Computed values

At the PBEsol level, OsSb2 [Pnnm] (-2% uniaxial strain along [100]) (remark: without LO-TO splitting) shows a top optical phonon of 237 cm-1. According to mBJ, GeSiO<sub>4</sub> [Cmmm, #65] ([001] axis strained by +2%, remaining dimensions unchanged) has a calculated band gap of 4.27 eV. At the PBE+D3(BJ) level, HfNCl [R-3m] shows a mean electron mass of 0.96 m_e. At the HSE06@PBE level, Ag2O3 [Fdd2] shows a calculated smallest direct gap of 1.856 eV. According to rev-vdW-DF2, Mo<sub>2</sub>S<sub>3</sub>Te [P-6m2, #187] (P3m1 chemical order, 12% hetero-pairs) has an energy relative to the P3m1 order with 14% unlike pairs of 7.486 meV/atom. At the r2SCAN level, TiHf<sub>2</sub>C<sub>3</sub> [I4/mmm, #139] (remark: without LO-TO splitting) shows a top optical phonon of 708 cm-1. At the MACE-MPA-0 (machine-learned potential) level, HgAg<sub>2</sub>Ni [C2/m, #12] shows a shear modulus (Hill average) of 20.95 GPa, a Young's modulus (Hill average) of 58.03 GPa, a Poisson's ratio (Hill average) of 0.385, a longitudinal speed of sound in a polycrystal of 3.118 km/s, a transverse speed of sound in a polycrystal of 1.348 km/s and an elastic Debye temperature of 176.0 K. According to PW91, rutile-type ZrO<sub>2</sub> (remark: doubtful: it includes the strain energy of another functional's geometry) has an energy of formation of -3.51 eV/atom. Measurements on ZrO2 (monoclinic, P21/c) find a formation enthalpy of -258.5 kcal/mol (298 K).